At the DFT-r2SCAN level, Au₂CaHf [No. 123] shows a Ca-3d N(EF) per eV per Ca atom of 0.50, a Hf-5d N(EF) per eV per Hf atom of 0.87 and an Au-5d N(EF) per eV per Au atom of 0.093. According to DFT-r2SCAN, GaYZn [No. 187] has an Y-4d N(EF) per eV per Y atom of 1.16, a Zn-3d N(EF) per eV per Zn atom of 0.020, a Ga-4s N(EF) per eV per Ga atom of 0.008 and a Ga-4p N(EF) per eV per Ga atom of 0.30.